Formula	Symmetry	lab value	Theory	Result
orthorhombic As$_{2}$Cs$_{2}$LaNa	Ibam	-	hybrid DFT (HSE06)	computed smallest direct band-gap energy E$_{g}$,dir 1.80 eV
LuCr2VS6	R-3	-	r2SCAN+rVV10	computed smallest direct band-gap energy E$_{g}$,dir 0.87 eV
orthorhombic F$_{12}$K$_{4}$Mn$_{3}$	Cmmm	-	r2SCAN+U	computed smallest direct band-gap energy E$_{g}$,dir 1.39 eV
triclinic AuO$_{5}$TeTl$_{3}$	P$\bar{1}$	-	hybrid DFT (HSE06)	computed smallest direct band-gap energy E$_{g}$,dir 2.23 eV
Li5BiS4	R-3m	-	r2SCAN+D4	computed smallest direct band-gap energy E$_{g}$,dir 1.82 eV
monoclinic IrRbS$_{6}$Sn$_{2}$	C2/m	-	DFT-PBE	computed smallest direct band-gap energy E$_{g}$,dir 1.71 eV
rhombohedral BaCO$_{3}$	R$\bar{3}$c	BaCO3 (witherite, Pnma): density = 4.308 g/cm³ (calculated from unit cell)	PBE0	computed smallest direct band-gap energy E$_{g}$,dir 6.75 eV; ρ$_{calc}$ 3.84 g/cc; decomposition energy (negative if stable) 54 meV per atom
trigonal Cs$_{4}$Fe$_{2}$O$_{3}$Te$_{2}$	P$\bar{3}$m1	-	r2SCAN+rVV10	computed smallest direct band-gap energy E$_{g}$,dir 2.02 eV
triclinic CCl$_{6}$F$_{2}$Ta	P1	-	r2SCAN+rVV10	computed smallest direct band-gap energy E$_{g}$,dir 3.31 eV
monoclinic BeLiN	P2$_{1}$/c	-	hybrid DFT (HSE06)	computed smallest direct band-gap energy E$_{g}$,dir 3.22 eV
amblygonite (AlFLiO$_{4}$P)	-	-	hybrid DFT (HSE06)	computed smallest direct band-gap energy E$_{g}$,dir 8.19 eV
monoclinic Mn$_{2}$O$_{5}$V	Cc	-	r2SCAN+U	computed smallest direct band-gap energy E$_{g}$,dir 0.23 eV
Sr(ClO3)2	Fdd2	-	DFT (r2SCAN)	computed smallest direct band-gap energy E$_{g}$,dir 5.98 eV
tetragonal I$_{4}$MnNaRb	I$\bar{4}$	-	r2SCAN+U	computed smallest direct band-gap energy E$_{g}$,dir 4.13 eV
triclinic Cl$_{24}$CuGa$_{6}$Sb$_{7}$Te$_{8}$	P$\bar{1}$	-	r2SCAN+D4	computed smallest direct band-gap energy E$_{g}$,dir 1.33 eV
PbF2	P4/nmm	PbF2 (CaF2 type, Fm-3m): band gap = 5.0 eV (approximate)	hybrid DFT (HSE06)	computed smallest direct band-gap energy E$_{g}$,dir 5.33 eV